DFT results

Formula & System & Functional & Remark & ΔE$_f$ (vs. H$_2$(g)) [eV] & Change in E$_{ads}$ with respect to the pristine surface (positive = less strongly bound) [eV] \\
\hline
atomic H adsorbed on Si-terminated C54-TiSi2(111) precovered with 8.8 Br per nm² & 1.36 nm² cell & r2SCAN+rVV10//rev-vdW-DF2 & the same calculation in rev-vdW-DF2 missed its lab check on clean surfaces; the surface itself rearranges; the layer has a lower arrangement that the search missed; the search may have missed a lower arrangement of the layer; may include a further rebuilding of the surface; the layer is metastable & -0.38 & -0.07 \\